Compound & Space group & System & Functional & Remark & Result \\
\hline
cubic SrTiO3 & - & Sr-site Mg & r2SCAN with HSE06 band edges & the carriers may be the host's own; a charge may not be stable & maximum stable charge state 2 e \\
pristine ruthenium (0001) substrate & - & C atom (in C8H20N2Si; bonded to N and 3 C; C-N 1.48 Å, C-C 1.53 Å) of reacted SiH2(NHtBu)2 (split into C8H21N2Si (on Ru) and H (on Ru)), coverage 0.63 per nm² & PBEsol ΔSCF on r2SCAN+rVV10 geometries & its lab check passed, but had no case like this; other products may be lower; a charge-transfer final state, so the main line may lie higher & Fermi-referenced C 1s XPS binding energy calibrated to a single measured peak 286.03 eV \\
the gas-phase reaction PdCl2(tmeda) → PdCl2 + tmeda & - & tmeda: tetramethylethylenediamine & CCSD(T)//PBE0-D3(BJ) & not checked against measurements; spin-orbit coupling is treated only roughly; a large T1 diagnostic & bond strength as the dissociation enthalpy at T = 298 K 359.6 kJ mol⁻¹ \\
an extra Mo atom in hydrogenated amorphous silicon nitride (SiN:H) with 20% H & - & charge +3, mean over cells' lowest sites & r2SCAN & the glass is a bond-switching model; the guest binds to a flaw of the glass in some cells & electrons lost by Mo according to Bader charge analysis 1.64 e; total magnetic moment 3 μB \\
Si2H6(ads) on F-precovered Mo(110) with an F areal density of 10.7 × 10^14 cm⁻² & - & 1.12 nm² cell & RPBE//rev-vdW-DF2 & the same calculation in rev-vdW-DF2 missed its lab check on clean surfaces; the layer rearranges into a higher form than its reference, and a lower one may exist; an adsorbed state may be short-lived; it may split as it lands; the layer has a lower arrangement that the search missed & adsorption energy E_ads (negative = bound) 0.24 eV \\
second transition state in the aqueous cleavage of the Si-H bond of SiH(SiH3)2-H (a cluster model of silicon) by HF2⁻ with NH4⁺ & - & 3 further explicit waters, etchant at 1 mol/L, its parts already together, associative path; at this point: Si-H breaks and H transfer & B3LYP-D4/C-PCM & - & length of the Si–H bond to the leaving group 1.848 Å; unsigned wavenumber of the imaginary mode 244 1/cm \\
interstitial O in amorphous In-Ga-Zn oxide (In:Ga:Zn = 3:1:2) & - & at a site where it rests at charge 0 as a peroxide ion, with O bonded to Ga at 1.86 Å, In at 2.27 Å, and O bonded to Zn at 2.02 Å, In at 2.32 Å, Fermi level at the conduction band minimum, against ½O2 & r2SCAN & a learned potential made the glass; not checked against measurements, and a related check on crystals missed; one site in one model & formation energy in charge state 0 0.53 eV; formation energy in charge state -2 -0.26 eV \\
aqueous Ge-Si scission with HF2⁻ as the etching species (Ge(SiH3)F2-SiH3 cluster for SiGe) & - & 3 further explicit waters, etchant at 1 mol/L, associative path & ωB97M-V/SMD//B3LYP-D4 & this method missed its lab check; B3LYP-D4 and ωB97M-V disagree, so the saddle may be misplaced; ωB97M-V's barriers for Ge and SiGe are far above those from measured etch rates & gas-phase electronic contribution to the activation free energy at 25 °C 38.1 kJ mol⁻¹; continuum solvation contribution to ΔG‡ at 25 °C 35.3 kJ mol⁻¹; ΔZPE‡ at 25 °C 9.7 kJ mol⁻¹; thermal enthalpy contribution to ΔG‡ at 25 °C -1.7 kJ mol⁻¹; −TΔS‡ at 25 °C 60.0 kJ mol⁻¹ \\
orthorhombic TiSi2 & Cmcm & 0.2 at.% excess Si & PBEsol + transition-state theory with r2SCAN vibrations & the same calculation in r2SCAN missed its lab check on diffusion in compounds; leaves out a mechanism that could be faster; a lower path may exist & Ea of the formula-unit net-transport diffusivity (not tracer) at 300 °C, ∥ c 3.86 eV; lg(D∥c/(cm²/s)) for net, non-tracer transport of complete formula units, T = 100 °C -52.0; lg(D∥c/(cm²/s)) for net, non-tracer transport of complete formula units, T = 300 °C -33.9; lg(D∥c/(cm²/s)) for net, non-tracer transport of complete formula units, T = 400 °C -28.8 \\
bare TiN(100) & - & F atom (bonded to N; one of 3 alike) of intact adsorbed NF3, coverage 0.86 per nm² & RPBE ΔSCF on r2SCAN+rVV10 geometries & not checked against measurements; at best metastable, as a reacted form is lower & F 1s CLS vs. N-bonded F in gas-phase NF3 (WF of the adsorbate-free surface added) -5.22 eV \\
amorphous HfO2 surface with an OH density of 6.7 nm⁻² & - & H2 adsorbed on a full inhibitor layer of ethanol (bound by EtOH + OH* → C2H5O* + H2O; 5.9 per nm²), 1.19 nm² cell & r2SCAN+rVV10 & one patch of a glass that a learned potential made; the reference surface relaxed to a lower form & minimum interatomic distance between H of the adsorbed molecule and Hf of the substrate surface 2.80 Å; q_Bader of the adsorbed molecule 0.00 e \\
aqueous Ge–Si scission in a Ge(SiH3)(OH)2-SiH3 cluster used to model SiGe (H2O as the attacking species, ethylenediamine as the promoter) & - & 3 further explicit waters, etchant at 1 mol/L, associative path & ωB97M-V/SMD//B3LYP-D4 & this method missed its lab check; the change with temperature is unreliable; ωB97M-V's barriers for Ge and SiGe are far above those from measured etch rates & Gibbs energy of activation at 80 °C taken as the largest increase from the reactants or any preceding minimum 105.0 kJ mol⁻¹; common logarithm of the transition-state theory (TST) rate per bond per second in 1 molar etchant at 80 °C -2.7 \\
tetragonal P42/nmc phase of ZrO2 with Y on 6.25% of the cation sublattice, 1.56% of O sites vacant for charge compensation and a further 3.12% vacant without compensation & - & stress-free, one quasi-random Zr30Y2O61 cell & r2SCAN+rVV10 & - & density 6.015 g/cc; effective infrared-active mode frequency 232 1/cm \\
gas-phase dissociative ionization e⁻ + SnMeEt → SnMe⁺ + C2H5 + 2 e⁻ & - & - & PBE0-D3(BJ)//ωB97X-D3(BJ) & not checked against measurements & thermochemical reaction threshold ΔE(0 K) 8.86 eV \\
clean GaN(10-10) slab & - & surface Ga atom (bonded to 3 N, and to O of the adsorbate; 0.1 Å above the adsorbate-free surface's top heavy atom) beside reacted EtOH (split into C2H5O (on Ga) and H (on N)), coverage 1.01 per nm² & r2SCAN ΔSCF on r2SCAN+rVV10 geometries & its lab check passed, but had no case like this; other products may be lower & ΔBE(Ga 2p3/2) vs. the substrate peak 0.18 eV; initial-state part of BE(Ga 2p3/2) − BE(substrate Ga 2p3/2) -0.20 eV; final-state (screening) contribution to the Ga 2p3/2 binding energy shift from the substrate line 0.38 eV \\
amorphous indium gallium zinc oxide with an atomic ratio of In:Ga:Zn = 3:1:1 & - & O atom (bonded to 2 In and 1 Ga at 1.88 to 2.15 Å) (the lower in coupling of 2 such), defect-free, quenched sample 4 & r2SCAN with semicore states & such values missed their lab check; a learned potential made the glass & ¹⁷O C_Q 2.47 MHz \\
oxygen vacancy defect in an amorphous SiO2 capacitor with top and bottom TiN(001) electrodes and 1.7 more oxygen atoms per nm² & - & 8.5 Å from the electrode's outer plane at interface 1, in the amorphous SiO2, at a site bonded to 2 Si, 8.6×10¹³ per cm² & LAK & one site in one model; not checked against measurements & E_f(EF,electrode) relative to molecular O2 5.40 eV; energy of O uptake by the electrode from this site onto an interior N site, the N relocating towards or into the interface (negative when downhill) 3.21 eV; reaction energy for O scavenging from this site by an existing N vacancy in the electrode (negative = exothermic) 0.88 eV; interface segregation energy of O from this site, nearer interface (negative if favourable) 1.41 eV \\
dissociative ionization of gaseous IrF3(NH2) to IrF3⁺ + NH2 + 2e⁻ by electron impact & - & - & B2GP-PLYP-D3(BJ)//ωB97X-D3(BJ) & not checked against measurements; includes a large, rough spin-orbit shift; a ground state's spin is unsure & thermochemical reaction threshold ΔE(0 K) 13.88 eV \\
gas-phase dissociation AlMe3(SMe2) → AlMe2(SMe2) + CH3 & - & - & PBE0-D3(BJ)//ωB97X-D3(BJ) & not checked against measurements & bond cleavage energy at 0 K 3.43 eV \\
a single Mo adatom on Co(0001) with a quarter monolayer of S & - & - & RPBE & the same calculation in r2SCAN+rVV10 missed its lab check on metal adatoms; the added element's arrangement is assumed & adsorption energy relative to the free atom (negative = bound) -4.615 eV \\
electron-impact cracking of CHF=CH gas to C2HF⁺ + H + 2e⁻ & - & parent molecule: 2-fluorovinyl radical & CCSD(T)//ωB97X-D3(BJ) & not checked against measurements & thermochemical reaction threshold ΔE(0 K) 13.22 eV \\
Co(CO)3(NO)/α-quartz SiO2(0001), geminal silanol density 9.7 nm⁻² & - & coverage 0.70 per nm², intact & r2SCAN+rVV10 & - & sum of the net atomic Bader charges over the adsorbate -0.01 e; vacuum level shift ΔE_vac due to adsorption -0.18 eV \\
cubic BAs & F-43m & vacancy on the As sublattice, charge +1, no free-carrier scattering & PBEsol (partly with r2SCAN force constants) + T-matrix and Boltzmann transport & the same calculation in r2SCAN missed its lab check on dopants that give free carriers; from a small supercell, whose images affect the defect strongly; a lower structure may have been missed; this charge state may not be the stable one & defect density required to reduce the lattice thermal conductivity by 10% at 300 K 3e+17 per cm³; defect density required to reduce the lattice thermal conductivity by 50% at 300 K 3.1e+18 per cm³ \\
antipolar orthorhombic Pbca Hf0.5Zr0.5O2 with a germanium cation fraction of 6.25% & - & clamped to the polar phase's (111) plane at +1% biaxial strain, in its own lowest orientation, one quasi-random Hf15Zr15Ge2O64 cell & r2SCAN+rVV10 & - & Q_Bader(Ge), mean 2.47 e; Q_Bader(Hf), mean 2.73 e; Q_Bader(Zr), mean 2.69 e; Q_Bader(O), mean -1.35 e \\
splitting of a free ScFCl2 molecule into neutral ScFCl and Cl fragments & - & - & PBE0-D3(BJ)//ωB97X-D3(BJ) & not checked against measurements & bond cleavage energy at 0 K 5.16 eV \\
AlN & - & Al-site Mo & r2SCAN & the spin is unsure & unpaired electron number in the q = +3 state 0.0; unpaired electron number in the q = +2 state 1; unpaired electron number in the q = +1 state 2; unpaired electron number in the q = -1 state 4; unpaired electron number in the q = -2 state 5; Mo local moment for q = +2 (PAW sphere) 0.79 μB \\
a 4-layer stack of BN in Ab Ba Ab Ba stacking & - & sites lettered from the bottom, anions in capitals & optB86b-vdW & not checked against measurements & average electrostatic potential at the atoms of layer 2 relative to those of layer 1 (layers numbered from the bottom) 23.9 mV; average electrostatic potential at the atoms of layer 3 relative to those of layer 2 (layers numbered from the bottom) 0.0 mV; average electrostatic potential at the atoms of layer 4 relative to those of layer 3 (layers numbered from the bottom) -23.9 mV \\
a-Ga2O3 with interstitial H & - & 180-atom sample no. 1, Fermi level at the conduction band minimum, against ½H2 & r2SCAN & a learned potential made the glass; not checked against measurements & formation energy of the energetically most favourable site, charge +1 -0.37 eV; minimum formation energy across sites in the -1 charge state, excluding non-hydride configurations at -1 0.50 eV; ΔEf of OH adjacent to two trapped electrons at its lowest-energy site (q = -1) 0.31 eV \\
amorphous Ga-Zn oxide (Ga:Zn = 2:1) & - & Ga atom (bonded to 4 O at 1.82 to 1.87 Å), defect-free, quenched sample 2 & r2SCAN & such values missed their lab check; a learned potential made the glass & C_Q(⁷¹Ga) -16.5 MHz; quadrupolar asymmetry 0.73 \\
amorphous indium gallium zinc oxide with an atomic ratio of In:Ga:Zn = 5:1:6 & - & O atom (of a hydroxyl; neighbours Zn at 2.10 Å (which has 4 O), In at 2.25 Å (6 O), In at 2.32 Å (6 O); H at 0.973 Å; 0.97 Å from the defect) at interstitial H (charge +1; as a hydroxyl; nearest metals Zn at 2.3 Å, Zn at 2.5 Å, In at 2.5 Å, In at 2.7 Å and In at 2.9 Å) & r2SCAN ΔSCF & a learned potential made the glass; without the cell's charged background, about 0.2 eV higher per unit of positive charge & O 1s chemical shift in binding energy, referenced to the average of all O sites in the defect-free film 1.59 eV \\
Si & - & B-vacancy complex, net spin 1 μB at charge 0 and 2 μB at charge -1 & HSE06 & the spin is unsure & ε(0/1-) − Ev 0.75 eV; Ec − ε(0/1-) 0.39 eV \\
La-doped zinc-blende AlN (16.7% of cations replaced) & - & stress-free, one quasi-random Al40La8N48 cell & r2SCAN & not checked against measurements & energy relative to the wurtzite-type (B4) structure 143.9 meV per formula unit \\